Calculated properties

According to r2SCAN+U, BiCr$_{2}$SbO$_{8}$ in Cmmm has an elastic stiffness C44 of 106 GPa, an elastic stiffness C55 of 115 GPa and an elastic stiffness C66 of 42.6 GPa. According to DFT-r2SCAN, HfCu$_{3}$ in Pmmn has an elastic stiffness C11 of 245 GPa, an elastic stiffness C12 of 96.8 GPa, an elastic stiffness C13 of 115 GPa, an elastic stiffness C22 of 227 GPa, an elastic stiffness C23 of 140 GPa and an elastic stiffness C33 of 216 GPa. At the DFT-r2SCAN level, Y$_{4}$Ag$_{3}$In in R$\bar{3}$m shows an elastic stiffness C11 of 108 GPa, an elastic stiffness C12 of 55.2 GPa, an elastic stiffness C13 of 44.9 GPa, an elastic stiffness C33 of 116 GPa, an elastic stiffness C44 of 24.8 GPa and an elastic stiffness C14 of -9.7 GPa. At the DFT-r2SCAN level, NiCuSb$_{2}$ in P$\bar{3}$m1 shows an elastic stiffness C11 of 164 GPa, an elastic stiffness C12 of 87.8 GPa, an elastic stiffness C13 of 62.8 GPa, an elastic stiffness C33 of 164 GPa, an elastic stiffness C44 of 43.3 GPa and an elastic stiffness C14 of 2.8 GPa. At the DFT-r2SCAN level, Sc$_{2}$Rh$_{2}$Ga$_{3}$ in C2/m shows an elastic stiffness C46 of -0.6 GPa. At the DFT-r2SCAN level, Sc$_{3}$PdCu$_{8}$ in P3m1 shows an elastic stiffness C11 of 202 GPa, an elastic stiffness C12 of 97.9 GPa, an elastic stiffness C13 of 88.1 GPa, an elastic stiffness C33 of 204 GPa, an elastic stiffness C44 of 45.8 GPa and an elastic stiffness C14 of -5.9 GPa. At the DFT-r2SCAN level, NbNi9Al2 in P4/mmm shows an elastic stiffness C11 of 302 GPa, an elastic stiffness C12 of 164 GPa, an elastic stiffness C13 of 172 GPa, an elastic stiffness C33 of 288 GPa, an elastic stiffness C44 of 147 GPa and an elastic stiffness C66 of 137 GPa. According to r2SCAN+U, xanthiosite (Ni$_{3}$(AsO$_{4}$)$_{2}$) has an elastic stiffness C44 of 73.4 GPa, an elastic stiffness C55 of 68.6 GPa, an elastic stiffness C66 of 67.3 GPa, an elastic stiffness C15 of -11.3 GPa, an elastic stiffness C25 of -6.8 GPa and an elastic stiffness C35 of -2.7 GPa.